Computed values

Crystal & Symmetry & Case & Method & Remark & Result \\
\hline
In$_{3}$CuAs$_{2}$Se$_{2}$ & P-4m2, tetragonal & - & SG4 & - & bulk modulus 59 GPa \\
C14 Laves phase Re$_{2}$U & - & +1% uniaxial strain parallel to [0001] & PBEsol & - & electronic density of states near the Fermi level (within about 0.4 eV) 1.736 states/eV per atom; strain energy 0.940 meV/atom; uniaxial stress σ (positive in tension) 1.806 GPa \\
Al$_{5}$Ag$_{3}$PtIr & P4mm, tetragonal & - & MACE-MPA-0 (machine-learned potential) & - & bulk modulus 103 GPa \\
Rb$_{2}$KI$_{3}$Br$_{6}$ & C2/m & - & PBEsol & doubtful & directionally averaged hole effective mass (harmonic mean) 1.216 m_e \\
Zn$_{4}$Sc$_{3}$Si$_{2}$ & P-62m, hexagonal & - & r2SCAN & - & heat of formation -0.61 eV atom⁻¹ \\
Zn$_{5}$PdIr$_{2}$ & I4/mmm, tetragonal & - & PBEsol & - & calculated density 12.58 g cm⁻³; mean NN distance 2.628 Å; lattice constant a 5.567 Å; length of lattice vector c 6.966 Å; average of the 12 shortest interatomic distances from the Pd site 2.680 Å \\
Zn$_{2}$Mg$_{4}$Se$_{5}$Te & P3m1, trigonal & - & HSE06 & doubtful: it includes the strain energy of another functional's geometry & heat of formation -1.15 eV atom⁻¹ \\
TaGaCa$_{2}$O$_{6}$ & I4/m, tetragonal & - & PBEsol & doubtful & directionally averaged hole effective mass (harmonic mean) 2.279 m_e \\